First-principles data

formula & symmetry & theory & result \\
\hline
Ir₁₀CoNi intermetallic & Cm & GGA-PBEsol & crystal density 20.74 g/cm^3; average nearest-neighbour interatomic distance 2.637 Å; a-axis lattice constant 5.412 Å; unit cell dimension b 8.678 Å; unit-cell parameter c 7.085 Å; lattice parameter β (conventional cell) 101.0 degrees \\
LuIn₅C₃At₆ & P31m & r2SCAN+D3(BJ) & crystal density 8.562 g/cm^3; average nearest-neighbour interatomic distance 2.696 Å; a-axis lattice constant 6.630 Å; unit-cell parameter c 10.42 Å; average bond length from Lu to its 3 closest atoms 2.476 Å; average bond length from In to its 3 closest atoms 2.505 Å \\